Computed values

SevenNet-l3i5 (machine-learned potential) gives Ba4GeTeBr2 (space group No. 10) an energy of formation of -1.54 eV per atom. r2SCAN+rVV10 predicts that Hf2NiSi2 (space group No. 12) has an energy of formation of -0.92 eV per atom. HSE06 gives Co2AgAl (space group No. 187) (remark: doubtful: it includes the strain energy of another functional's geometry) an energy of formation of -0.03 eV per atom. PBEsol+D3 gives KNaCa2Br6 (space group No. 146) an energy of formation of -2.27 eV per atom. HSE06 predicts that Cr2Nb2C3Si (space group P3m1) has an energy of formation of -0.21 eV per atom. HSE06 gives Zr2PtSi2 (space group P4/mbm) (remark: doubtful: it includes the strain energy of another functional's geometry) an energy of formation of -1.16 eV per atom. PBEsol predicts that Si8C6SnGe (space group No. 6) has an energy of formation of 0.17 eV per atom. r2SCAN+D3(BJ) predicts that HfZr2S2Te3Se (space group No. 8) has an energy of formation of -1.39 eV per atom. LDA gives Sr2Pt2Pd2P3 (space group No. 119) (remark: doubtful: it includes the strain energy of another functional's geometry) an energy of formation of -1.01 eV per atom. SevenNet-l3i5 (machine-learned potential) gives RuNbO4 (space group No. 109) an energy of formation of -1.79 eV per atom. SOGGA11 gives MoW3S6 (space group No. 6) an energy of formation of -0.56 eV per atom. PBEsol predicts that Ca3CdO2S2 (space group Pmm2) has an energy of formation of -2.13 eV per atom. LAK gives Cs2MgSnTe4 (space group No. 121) (remark: doubtful: it includes the strain energy of another functional's geometry) an energy of formation of -0.89 eV per atom. HSE06 gives FeNi2 (space group No. 189) (remark: doubtful: it includes the strain energy of another functional's geometry) an energy of formation of -0.09 eV per atom. r2SCAN+SOC gives Y2ScIrGa3SnGe (space group Pm) an energy of formation of -0.82 eV per atom. r²SCAN gives MgCdPt4Ga2 (space group No. 65) an energy of formation of -0.61 eV per atom. PET-OMat-S (machine-learned potential) predicts that CdBiSb (space group P3m1) has an energy of formation of 0.07 eV per atom. PBEsol predicts that LiYF4 (YLF) (space group No. 88) has an energy of formation of -3.78 eV per atom. HSE06 predicts that WPt9In2 (space group No. 123) (remark: doubtful: it includes the strain energy of another functional's geometry) has an energy of formation of -0.48 eV per atom. r²SCAN predicts that Mg3SeTe2 (space group Cc) has an energy of formation of -1.19 eV per atom. r²SCAN gives CuNi2Au3Ag3In6 (space group No. 146) an energy of formation of -0.08 eV per atom. HSE06 predicts that ScAgCuIn (space group No. 216) (remark: doubtful: it includes the strain energy of another functional's geometry) has an energy of formation of -0.35 eV per atom. rev-vdW-DF2 gives MgLaIrGe2 (space group No. 119) (remark: doubtful: it includes the strain energy of another functional's geometry) an energy of formation of -0.56 eV per atom. BEEF-vdW gives TiPd2In (space group No. 194) (remark: doubtful: it includes the strain energy of another functional's geometry) an energy of formation of -0.43 eV per atom. WC predicts that La4RhPd (space group P4/mcc) (remark: doubtful: it includes the strain energy of another functional's geometry) has an energy of formation of -0.46 eV per atom. r2SCAN+SOC predicts that Nb6Mo6Pb2SiGe (space group No. 146) (remark: doubtful: it includes the strain energy of another functional's geometry) has an energy of formation of -0.09 eV per atom. PBEsol gives Ba3Sr2Pd (space group No. 71) an energy of formation of -0.19 eV per atom. SCAN+rVV10 gives Pd2P (space group No. 36) (remark: doubtful: it includes the strain energy of another functional's geometry) an energy of formation of -0.46 eV per atom. r2SCAN-L gives IrAg2CuAl4 (space group P3m1) (remark: doubtful: it includes the strain energy of another functional's geometry) an energy of formation of -0.26 eV per atom. r²SCAN gives MgLaZn (space group P-62m) an energy of formation of -0.28 eV per atom. WC gives HfMnPd6 (space group No. 194) (remark: doubtful: it includes the strain energy of another functional's geometry) an energy of formation of -0.56 eV per atom. BEEF-vdW gives YRu2Ge2 (space group No. 139) (remark: doubtful: it includes the strain energy of another functional's geometry) an energy of formation of -0.61 eV per atom.